Computed values

crystal, space group, system, functional, remark, result
MnPtSb, P42/mmc, -, SCAN, doubtful, density of states within about 0.4 eV of the Fermi energy 0.416 states/eV per atom
Ti₂NbCN₂, Amm2, "biaxial ε_∥ = +0.5%, (100) plane", PBEsol, -, density of states within about 0.4 eV of the Fermi energy 0.373 states/eV per atom; energy relative to the unstrained structure 1.044 meV per atom; mean in-plane stress σ_∥ (positive = tensile) 3.651 GPa
ZrCo₆Ge₆, P6/mmm, -, PBE, -, density of states within about 0.4 eV of the Fermi energy 0.763 states/eV per atom
ordered MoSi₀.₅Ge₁.₅, Pm, P = 5 GPa, PBE, -, density of states within about 0.4 eV of the Fermi energy 0.134 states/eV per atom
ordered W₀.₅Mo₀.₅STe, Pm, under uniaxial strain of -0.8% in the [010] direction, PBE+D3(BJ), -, density of states within about 0.4 eV of the Fermi energy 0.323 states/eV per atom; energy relative to the unstrained structure 0.668 meV per atom; σ_uniaxial (tensile > 0) -0.979 GPa
Ti₃VO₈, C2/m, "biaxial ε_∥ = +0.75%, (100) plane", PBEsol, doubtful, density of states within about 0.4 eV of the Fermi energy 0.286 states/eV per atom; spin polarization around the Fermi energy 84.56 %
La3RuAl2O9, P4/mmm, -, LDA, -, density of states within about 0.4 eV of the Fermi energy 0.186 states/eV per atom
NbMo3S7Se, P3m1, -, PBE+D3(BJ), -, density of states within about 0.4 eV of the Fermi energy 0.190 states/eV per atom
ordered Hf₀.₇₅Ti₀.₂₅N, P2₁/m, -, PBE, -, density of states within about 0.4 eV of the Fermi energy 0.323 states/eV per atom
Hf3Nb5N8, Pmm2, -, LDA, -, density of states within about 0.4 eV of the Fermi energy 0.306 states/eV per atom
Nb8CN7, C2/m, "+1% uniaxial strain along [100], other dimensions held", PBEsol, -, density of states within about 0.4 eV of the Fermi energy 0.275 states/eV per atom; energy relative to the unstrained structure 1.803 meV per atom; σ_uniaxial (tensile > 0) 5.954 GPa
CoCu3Al8, C2, +1.5% biaxial strain in the (001) plane, r2SCAN, -, density of states within about 0.4 eV of the Fermi energy 0.366 states/eV per atom
MoGe₂, Pnma, under uniaxial strain of +3.6% in the [100] direction, r2SCAN, -, density of states within about 0.4 eV of the Fermi energy 0.144 states/eV per atom
MgBi₂O₅, Cmcm, -, PBE, -, density of states within about 0.4 eV of the Fermi energy 0.306 states/eV per atom
TaSi₅C₅Sn, P3, under uniaxial strain of +3% in the [112̄0] direction, PBEsol, -, density of states within about 0.4 eV of the Fermi energy 0.224 states/eV per atom
MoRu11, R32, -1% uniaxial strain along [1-100], vdW-DF, -, density of states within about 0.4 eV of the Fermi energy 0.919 states/eV per atom
Ba₁₀InAl₁₀Bi, Pmm2, "biaxial ε_∥ = +2.4%, (001) plane", PBEsol, -, density of states within about 0.4 eV of the Fermi energy 0.538 states/eV per atom; energy relative to the unstrained structure 7.856 meV per atom; mean in-plane stress σ_∥ (positive = tensile) 1.581 GPa
HfRe₂, P6₃/mmc, -, WC, -, density of states within about 0.4 eV of the Fermi energy 0.854 states/eV per atom
TaC, P6₃mc, -, r2SCAN, -, density of states within about 0.4 eV of the Fermi energy 0.341 states/eV per atom
IrRu₂, I4/mcm, -, PBE, -, density of states within about 0.4 eV of the Fermi energy 1.386 states/eV per atom
Nb₃CN₂, C2/m, -2.25% biaxial (001) strain at constant perpendicular cell length, PBEsol, -, density of states within about 0.4 eV of the Fermi energy 0.403 states/eV per atom; energy relative to the unstrained structure 28.95 meV per atom; mean in-plane stress σ_∥ (positive = tensile) -20.15 GPa
ordered Hf₀.₅Zr₀.₅VO₄, C222, -, PBEsol, doubtful, density of states within about 0.4 eV of the Fermi energy 0.428 states/eV per atom; spin polarization around the Fermi energy 93.92 %
MnCoPt₆, P4mm, -, PBEsol, -, density of states within about 0.4 eV of the Fermi energy 1.119 states/eV per atom; largest local magnetic moment (spin contribution) 3.646 Bohr magnetons
HfTaNb₅N₇, Cm, -, PBEsol, -, density of states within about 0.4 eV of the Fermi energy 0.348 states/eV per atom
Hf₂ZrNb₃N₆, P3m1, -, SCAN, -, density of states within about 0.4 eV of the Fermi energy 0.366 states/eV per atom
ZnNi₂O₄, Cmcm, -, LDA, not the ground state; doubtful, density of states within about 0.4 eV of the Fermi energy 0.564 states/eV per atom; energy relative to the I41/a phase 89.50 meV per atom
Zr2Nb4C3N3, P3m1, on the lattice of Ta2Nb4C3N3, PBE, -, density of states within about 0.4 eV of the Fermi energy 0.302 states/eV per atom
Pt4GeSi, Pmn21, -, PBEsol, -, density of states within about 0.4 eV of the Fermi energy 0.208 states/eV per atom
ZrSi₅C₅Sn, Cm, -, PBEsol, -, density of states within about 0.4 eV of the Fermi energy 0.160 states/eV per atom
Co9PtNi2, P4/mmm, +4.5% biaxial strain in the (001) plane, PBEsol, -, density of states within about 0.4 eV of the Fermi energy 1.168 states/eV per atom; spin polarization around the Fermi energy -68.34 %; largest local magnetic moment (spin contribution) 1.714 Bohr magnetons; mean in-plane stress σ_∥ (positive = tensile) 9.115 GPa
MoNbAl₄, P2, -, optB86b-vdW, -, density of states within about 0.4 eV of the Fermi energy 0.767 states/eV per atom
InAgO, C2/m, -, PBEsol, -, density of states within about 0.4 eV of the Fermi energy 0.117 states/eV per atom